Crystal; Symmetry; Theory; Surface energy [J/m²]
CaGd2O3 (211); I4/mmm; DFT (r2SCAN); 1.04
NaNbS6 (100); Cc; r2SCAN+rVV10; 0.31